- LiHf2Cl6 [P-31m], pressurized to 0.5 GPa: r2SCAN unit cell dimension a 5.979 Å, unit cell dimension c 6.192 Å, calculated density 4.994 g/cm^3, average nearest-neighbor distance 2.505 Å, d_min(Li–first shell) 2.497 Å, maximum first-shell Li–neighbour separation r_max 2.497 Å
- ZrIrNiSn [R3m], [11-20] axis strained uniaxially by -1.2%: PBEsol unit cell dimension a 4.575 Å, unit cell dimension c 11.01 Å, calculated density 11.69 g/cm^3, average nearest-neighbor distance 2.668 Å, maximum first-shell Zr–neighbour separation r_max 3.230 Å, average Poisson strain 0.792 %
- RuNi2Al3 [P-3m1], -0.75% isotropic strain within the (11-20) plane: r2SCAN unit cell dimension a 4.089 Å, unit cell dimension c 5.014 Å, calculated density 6.804 g/cm^3, average nearest-neighbor distance 2.483 Å, d_min(Ni–first shell) 2.470 Å, maximum first-shell Ni–neighbour separation r_max 2.526 Å
- PbZnSTe [R3m], pressurized to 0.5 GPa: r2SCAN unit cell dimension a 4.131 Å, unit cell dimension c 41.03 Å, calculated density 7.103 g/cm^3, average nearest-neighbor distance 2.790 Å, mean distance d_avg of the 6 nearest atoms from the Zn site 2.852 Å